Calculated properties

r²SCAN run on triclinic CuKP₃O₉ (space group P1) finished: effective DOS Nv (T = 300 K) = 9.6e+20 cm^-3, energy offset ΔE to the next same-spin valence band = 0.94 eV, E_VBM − E_VBM(opposite spin) = 0.69 eV
r2SCAN+rVV10 shifted to the HSE06 gap run on rhombohedral Pb₂GeI₆ (space group R3̄m) finished: calculated blueshift of the absorption onset from the bandgap = 0.60 eV, photon energy hν at the 10 per micron onset of direct absorption = 3.36 eV, direct contribution to the absorption coefficient at 589 nm = 0.00 per μm, ideal solar conversion efficiency of a 0.5 micron thick PV cell without phonon-assisted absorption = 6.0 %
r²SCAN run on orthorhombic In₂Ag₂Mg₅ (space group Cmce) finished: ħω_p = 5.66 eV, rms Fermi velocity ⟨v_F²⟩^(1/2) = 8.66 ×10⁵ m/s, ρ·λ = 14.3 ×10⁻¹⁶ Ω m², ωp,min = 5.24 eV, max. plasma freq. = 6.15 eV, ρ × λ (best axis) = 12.1 ×10⁻¹⁶ Ω m²
r²SCAN run on rhombohedral ZnAuPd₂Sc₄ (space group R3̄m) finished: D(EF) with spin-orbit interaction = 0.65 per eV per atom
r²SCAN run on tetragonal CuIrMg₄ (space group I422) finished: 5d-projected electron count per Ir site in the occupied bands = 8.8, DOS-weighted average of E − EF over occupied Ir 5d states = -2.48 eV, 3d-projected electron count per Cu site in the occupied bands = 9.8, DOS-weighted average of E − EF over occupied Cu 3d states = -3.31 eV
r²SCAN run on LiBeP (space group P4/nmm) finished: Be NQCC (absolute value) = 0.061 MHz, Be NQR frequency ν_NQR (highest line) = 0.031 MHz, Vzz(P) = -0.141 ×10²¹ V/m², asymmetry parameter η of the P EFG tensor = 0.00
r²SCAN run on Zr4IrCu3 (space group R-3m) finished: interband part of Im ε(ω) at a photon energy of 3 eV = 8.4, interband part of Im ε(ω) at a photon energy of 5 eV = 11
r²SCAN run on triclinic AlInCu₂Se₂S₂ (space group P1) finished: elastic stiffness constant C24 = -1.3 GPa, elastic stiffness constant C25 = 0.1 GPa, elastic stiffness constant C26 = -0.7 GPa, elastic stiffness constant C34 = -1.3 GPa, elastic stiffness constant C35 = 0.2 GPa, elastic stiffness constant C36 = 0.0 GPa